First-principles data

At the PBE0-D3(BJ)/SMD//B3LYP-D4 level, the oxidation in water of the germanium–hydrogen bond of GeH(GeH₃)₂-H, a cluster representing germanium, by H₂O₂ (+4 explicit H2O, 1 M etchant, 1-step oxidation) (remark: this method missed its lab check; the change with temperature is unreliable; B3LYP-D4 and ωB97M-V disagree, so the saddle may be misplaced; ωB97M-V's barriers for Ge and SiGe are far above those from measured etch rates) shows a lg(k/s⁻¹) per bond from Eyring theory at 80 °C and c(etchant) = 1 mol/L of -6.9.
According to ωB97M-V/C-PCM//B3LYP-D4, the aqueous oxidation of the Si-Si bond of SiH3-SiH3 (a cluster model of silicon) by peracetic acid with HF (concerted oxidation pathway, 3 extra explicit waters, 1 mol L⁻¹ pre-associated etchant) (remark: this method missed its lab check; the change with temperature is unreliable) has a per-bond log10 TST rate (rate in s⁻¹) for 1 M preassociated etchant at T = 80 °C of -7.4.
According to LC-ωPBE-D3(BJ)/SMD//B3LYP-D4, Si–O scission by OH⁻(aq) in Si(OH)₃-OPO(OH)₂ (PSG cluster model) (3 added explicit waters, c(etchant) = 1 mol/L, along the associative path) (remark: this method missed its lab check; the change with temperature is unreliable) has a lg(k/s⁻¹) per bond from Eyring theory at 80 °C and c(etchant) = 1 mol/L of 6.0.
According to PBE0-D3(BJ)/SMD//B3LYP-D4, the aqueous reaction of [B(OH)F₂-F]⁻ with H2O, aided by HF, that breaks the B–F bond (dissociative reaction path, 1 M etchant, 3 added explicit waters) (remark: this method missed its lab check; the change with temperature is unreliable; rough, as its top isn't a saddle) has a lg(k/s⁻¹) per bond from Eyring theory at 80 °C and c(etchant) = 1 mol/L of -0.6.
According to LC-ωPBE-D3(BJ)/SMD//B3LYP-D4, the aqueous cleavage of the Zn-O bond of Zn(OH)(H2O)2-OSn(OH)3 (a cluster model of an oxide of In, Ga, Zn or Sn, such as IGZO or ITO) by H2O2 (keeping its O-O bond) (3 additional explicit water molecules, 1 M etchant, pathway in which the metal first binds the incoming group) (remark: this method missed its lab check; the change with temperature is unreliable; the metal has fewer neighbors than in many solids, so may react far more easily than its film; the metal may hold too few waters; ωB97M-V's barriers on metals are below measured ones; forms with a further bridge, which can be much lower, were left out) has a lg(k/s⁻¹) per bond from Eyring theory at 80 °C and c(etchant) = 1 mol/L of 8.6.
According to r²SCAN-D4/SMD//B3LYP-D4, the aqueous cleavage of the Si-O bond of Si(OH)2F-OSi(OH)3 (a cluster model of SiO2) by NH2O⁻ (3 further explicit waters, etchant at 1 mol/L, associative path) (remark: this method missed its lab check; the change with temperature is unreliable) has a lg(k/s⁻¹) per bond from Eyring theory at 80 °C and c(etchant) = 1 mol/L of 3.4.
According to LC-ωPBE-D3(BJ)/SMD//B3LYP-D4, the aqueous cleavage of the Si-N bond of Si(OH)3-NH2 (a cluster model of silicon nitride) by water (helped by NH4⁺) (3 further explicit waters, etchant at 1 mol/L, associative path) (remark: this method missed its lab check; the change with temperature is unreliable; ωB97M-V's Si-N barriers are far below those from measured etch rates) has a lg(k/s⁻¹) per bond from Eyring theory at 80 °C and c(etchant) = 1 mol/L of 5.9.
At the r²SCAN-D4/SMD//B3LYP-D4 level, the aqueous cleavage of the Si-Ge bond of Si(OSiH3)2(GeH3)-GeH3 (a cluster model of SiGe under its native oxide) by F⁻ (3 added explicit waters, c(etchant) = 1 mol/L, along the associative path) (remark: this method missed its lab check; the change with temperature is unreliable; rough, as its top isn't a saddle; ωB97M-V's barriers for Ge and SiGe are far above those from measured etch rates) shows a lg(k/s⁻¹) per bond from Eyring theory at 80 °C and c(etchant) = 1 mol/L of 5.2.
At the PBE0-D3(BJ)/SMD//B3LYP-D4 level, the oxidation of the Ge–H bond in the Ge cluster model GeH(GeH₃)F-H by peracetic acid in aqueous solution (3 extra explicit H2O, [etchant] = 1 M, multistep oxidation pathway) (remark: this method missed its lab check; the change with temperature is unreliable; B3LYP-D4 and ωB97M-V disagree, so the saddle may be misplaced; ωB97M-V's barriers for Ge and SiGe are far above those from measured etch rates) shows a lg(k/s⁻¹) per bond from Eyring theory at 80 °C and c(etchant) = 1 mol/L of -4.1.
At the PBE0-D3(BJ)/SMD//B3LYP-D4 level, aqueous-phase H₂PO₄⁻ attack cleaving the Ti–N linkage of the Ti(OH)₃-NHTi(OH)₃ cluster representing an oxidized titanium nitride surface (3 additional explicit water molecules, 1 M etchant, pathway in which the metal first binds the incoming group) (remark: this method missed its lab check; the change with temperature is unreliable; the metal has fewer neighbors than in many solids, so may react far more easily than its film; the metal may hold too few waters; ωB97M-V's barriers on metals are below measured ones; forms with a further bridge, which can be much lower, were left out) shows a lg(k/s⁻¹) per bond from Eyring theory at 80 °C and c(etchant) = 1 mol/L of 9.4 and a lg(k/s⁻¹) per bond from Eyring theory at 160 °C and c(etchant) = 1 mol/L of 10.3.
According to ωB97M-V/C-PCM//B3LYP-D4, the aqueous cleavage of the Si-Si bond of SiF-Si across the dimer of a nine-atom cage cut from Si(100) and capped with H (a cluster model of silicon) by HF (3 added explicit waters, c(etchant) = 1 mol/L, along the associative path) (remark: this method missed its lab check; the change with temperature is unreliable) has a lg(k/s⁻¹) per bond from Eyring theory at 80 °C and c(etchant) = 1 mol/L of -1.0.
At the PBE0-D3(BJ)/SMD//B3LYP-D4 level, Si–O bond cleavage in the tin silicate cluster model Si(OH)₃–OSn(OH)₃ by F⁻ in aqueous solution (3 added explicit waters, c(etchant) = 1 mol/L, along the associative path) (remark: this method missed its lab check; the change with temperature is unreliable; the metal has fewer neighbors than in many solids, so may react far more easily than its film; the metal may hold too few waters; forms with a further bridge, which can be much lower, were left out) shows a lg(k/s⁻¹) per bond from Eyring theory at 80 °C and c(etchant) = 1 mol/L of 3.6.
According to PBE0-D3(BJ)/SMD//B3LYP-D4, the aqueous cleavage of the Si-C bond of Si(OH)3-C≡CH (a cluster model of a low-k film, as made or after a plasma) by F⁻ (3 further explicit waters, etchant at 1 mol/L, associative path) (remark: this method missed its lab check; the change with temperature is unreliable; B3LYP-D4 and ωB97M-V disagree, so the saddle may be misplaced) has a lg(k/s⁻¹) per bond from Eyring theory at 80 °C and c(etchant) = 1 mol/L of 3.3.
According to LC-ωPBE-D3(BJ)/SMD//B3LYP-D4, the aqueous cleavage of the Si-N bond of Si(OH)3-NHSiH3 (a cluster model of silicon nitride) by HF (3 further explicit waters, etchant at 1 mol/L, associative path) (remark: this method missed its lab check; the change with temperature is unreliable; ωB97M-V's Si-N barriers are far below those from measured etch rates) has a lg(k/s⁻¹) per bond from Eyring theory at 80 °C and c(etchant) = 1 mol/L of 4.0.
At the LC-ωPBE-D3(BJ)/SMD//B3LYP-D4 level, the aqueous cleavage of the Si-C bond of Si(NH2)3-CH2SiH3 (a cluster model of SiCN) by HF (3 further explicit waters, etchant at 1 mol/L, associative path) (remark: this method missed its lab check; the change with temperature is unreliable; probably overstates the barrier, as another protonated group would leave first) shows a lg(k/s⁻¹) per bond from Eyring theory at 80 °C and c(etchant) = 1 mol/L of -7.8.
At the PBE0-D3(BJ)/SMD//B3LYP-D4 level, the aqueous etch step in which HF breaks the Si-O bond of the Sn-silicate cluster Si(OH)₃-OSn(OH)₃ (3 added explicit waters, c(etchant) = 1 mol/L, along the associative path) (remark: this method missed its lab check; the change with temperature is unreliable; the metal has fewer neighbors than in many solids, so may react far more easily than its film; the metal may hold too few waters; forms with a further bridge, which can be much lower, were left out) shows a lg(k/s⁻¹) per bond from Eyring theory at 80 °C and c(etchant) = 1 mol/L of 3.3.
At the PBE0-D3(BJ)/SMD//B3LYP-D4 level, the aqueous cleavage of the Si-O bond of Si(OH)-O at a bridgehead of the cage Si(OSiH2O)3SiH (a cluster model of SiO2) by H3PO4 (3 added explicit waters, c(etchant) = 1 mol/L, along the associative path) (remark: this method missed its lab check; the change with temperature is unreliable) shows a lg(k/s⁻¹) per bond from Eyring theory at 80 °C and c(etchant) = 1 mol/L of 0.5 and a lg(k/s⁻¹) per bond from Eyring theory at 160 °C and c(etchant) = 1 mol/L of 0.6.
At the LC-ωPBE-D3(BJ)/SMD//B3LYP-D4 level, aqueous Y-O scission with F⁻ as the etching species (Y(OH)F(H₂O)-OY(OH)₂(H₂O) cluster for Y₂O₃) (3 additional explicit water molecules, 1 M etchant, pathway in which the metal first binds the incoming group) (remark: this method missed its lab check; the change with temperature is unreliable; the metal has fewer neighbors than in many solids, so may react far more easily than its film; the metal may hold too few waters; ωB97M-V's barriers on metals are below measured ones; forms with a further bridge, which can be much lower, were left out) shows a lg(k/s⁻¹) per bond from Eyring theory at 80 °C and c(etchant) = 1 mol/L of 6.6.
According to PBE0-D3(BJ)/SMD//B3LYP-D4, the aqueous cleavage of the Si-C bond of Si(CH3)2(OH)-CH3 (a cluster model of a low-k organosilicate) by HF (3 further explicit waters, etchant at 1 mol/L, dissociative path) (remark: this method missed its lab check; the change with temperature is unreliable) has a lg(k/s⁻¹) per bond from Eyring theory at 80 °C and c(etchant) = 1 mol/L of -11.0.
At the r²SCAN-D4/SMD//B3LYP-D4 level, the aqueous cleavage of the Si-C bond of Si(OH)3-CH2SiH3 (a cluster model of SiC or SiCO) by water (helped by NH3) (3 added explicit waters, c(etchant) = 1 mol/L, along the associative path) (remark: this method missed its lab check; the change with temperature is unreliable) shows a lg(k/s⁻¹) per bond from Eyring theory at 80 °C and c(etchant) = 1 mol/L of -7.5.
According to r²SCAN-D4/SMD//B3LYP-D4, the Si-N cleavage reaction in silicon nitride wet etching by aqueous OH⁻ (model cluster Si(NHSiH₃)(NH₂)₂-NHSiH₃) (3 added explicit waters, c(etchant) = 1 mol/L, along the associative path) (remark: this method missed its lab check; the change with temperature is unreliable; ωB97M-V's Si-N barriers are far below those from measured etch rates) has a lg(k/s⁻¹) per bond from Eyring theory at 80 °C and c(etchant) = 1 mol/L of 3.0.
At the LC-ωPBE-D3(BJ)/SMD//B3LYP-D4 level, the aqueous cleavage of the Si-N bond of Si(NHSiH3)2(OH)-NHSiH3 (a cluster model of silicon nitride) by H2F3⁻ (3 further explicit waters, etchant at 1 mol/L, associative path) (remark: this method missed its lab check; the change with temperature is unreliable; ωB97M-V's Si-N barriers are far below those from measured etch rates) shows a lg(k/s⁻¹) per bond from Eyring theory at 80 °C and c(etchant) = 1 mol/L of 4.4.
According to ωB97M-V/C-PCM//B3LYP-D4, the wet chemical oxidation of the Si-Si bond in silicon (cluster model SiF₃-SiH₃) by aqueous HO₂⁻ (3 extra explicit H2O, [etchant] = 1 M, multistep oxidation pathway) (remark: this method missed its lab check; the change with temperature is unreliable) has a lg(k/s⁻¹) per bond from Eyring theory at 80 °C and c(etchant) = 1 mol/L of 2.2.
At the ωB97M-V/C-PCM//B3LYP-D4 level, the aqueous cleavage of the Si-N bond of Si(NHSiH3)2(NH2)-NH2 (a cluster model of silicon nitride) by water (3 further explicit waters, in pure water, associative path) (remark: this method missed its lab check; the change with temperature is unreliable; ωB97M-V's Si-N barriers are far below those from measured etch rates) shows a log10 of the pseudo-first-order Eyring rate constant per bond in s⁻¹ at 80 °C in pure water of -1.1 and a log10 of the pseudo-first-order Eyring rate constant per bond in s⁻¹ at 160 °C in pure water of -0.1.
At the ωB97M-V/C-PCM//B3LYP-D4 level, the aqueous cleavage of the Si-O bond of Si(OH)2F-OSi(OH)3 (a cluster model of SiO2) by water (helped by NH4⁺) (3 added explicit waters, c(etchant) = 1 mol/L, along the associative path) (remark: this method missed its lab check; the change with temperature is unreliable) shows a lg(k/s⁻¹) per bond from Eyring theory at 80 °C and c(etchant) = 1 mol/L of 0.9.
According to r²SCAN-D4/SMD//B3LYP-D4, the breaking of the Si-O bond in a cluster model of SiO₂, Si(OSiH₃)₂Cl-OSiH₃, by HF with H₃O⁺ participation in the aqueous phase (microsolvated by 3 additional H2O, c(preassociated etchant) = 1 mol/L, associative path) (remark: this method missed its lab check; the change with temperature is unreliable) has a per-bond log10 TST rate (rate in s⁻¹) for 1 M preassociated etchant at T = 80 °C of 0.3.
At the r²SCAN-D4/SMD//B3LYP-D4 level, the aqueous cleavage of the Zn-O bond of Zn(OH)(H2O)2-OIn(OH)2(H2O) (a cluster model of an oxide of In, Ga, Zn or Sn, such as IGZO or ITO) by F⁻ (3 additional explicit water molecules, 1 M etchant, pathway in which the metal first binds the incoming group) (remark: this method missed its lab check; the change with temperature is unreliable; the metal has fewer neighbors than in many solids, so may react far more easily than its film; the metal may hold too few waters; ωB97M-V's barriers on metals are below measured ones; forms with a further bridge, which can be much lower, were left out) shows a lg(k/s⁻¹) per bond from Eyring theory at 80 °C and c(etchant) = 1 mol/L of 7.2.
According to r²SCAN-D4/SMD//B3LYP-D4, the reaction of HF with SiH₂(OH)–Ge(SiH₃)₃ (model compound for SiGe) that cleaves the Si–Ge linkage in aqueous solution (3 added explicit waters, c(etchant) = 1 mol/L, along the associative path) (remark: this method missed its lab check; the change with temperature is unreliable; ωB97M-V's barriers for Ge and SiGe are far above those from measured etch rates) has a lg(k/s⁻¹) per bond from Eyring theory at 80 °C and c(etchant) = 1 mol/L of 4.1.
At the PBE0-D3(BJ)/SMD//B3LYP-D4 level, the aqueous cleavage of the Si-O bond of Si-OH at a corner of the cage Si4O6, whose other corners bear H (a cluster model of SiO2) by H3PO4 (3 further explicit waters, etchant at 1 mol/L, associative path) (remark: this method missed its lab check; the change with temperature is unreliable) shows a lg(k/s⁻¹) per bond from Eyring theory at 80 °C and c(etchant) = 1 mol/L of 3.7 and a lg(k/s⁻¹) per bond from Eyring theory at 160 °C and c(etchant) = 1 mol/L of 3.4.
According to ωB97M-V/C-PCM//B3LYP-D4, the aqueous cleavage of the B-F bond of [B(OH)3-F]⁻ by acid hydrolysis with H3O⁺ (3 further explicit waters, etchant at 1 mol/L, dissociative path) (remark: this method missed its lab check; the change with temperature is unreliable) has a lg(k/s⁻¹) per bond from Eyring theory at 80 °C and c(etchant) = 1 mol/L of 6.1 and a lg(k/s⁻¹) per bond from Eyring theory at 160 °C and c(etchant) = 1 mol/L of 7.3.
According to r²SCAN-D4/SMD//B3LYP-D4, water attack facilitated by H₃PO₄(aq) on the SiN_x model cluster Si(NHSiH₃)(NH₂)₂-NHSiH₃ with rupture of the Si–N bond (3 added explicit waters, c(etchant) = 1 mol/L, along the associative path) (remark: this method missed its lab check; the change with temperature is unreliable; probably overstates the barrier, as another protonated group would leave first; ωB97M-V's Si-N barriers are far below those from measured etch rates) has a lg(k/s⁻¹) per bond from Eyring theory at 80 °C and c(etchant) = 1 mol/L of 7.6 and a lg(k/s⁻¹) per bond from Eyring theory at 160 °C and c(etchant) = 1 mol/L of 7.8.
At the r²SCAN-D4/SMD//B3LYP-D4 level, aqueous-phase HF₂⁻ attack cleaving the Ge–N linkage of the Ge(OH)₃-NH₂ cluster representing an oxidized germanium nitride surface (3 added explicit waters, c(etchant) = 1 mol/L, along the associative path) (remark: this method missed its lab check; the change with temperature is unreliable) shows a lg(k/s⁻¹) per bond from Eyring theory at 80 °C and c(etchant) = 1 mol/L of 8.4.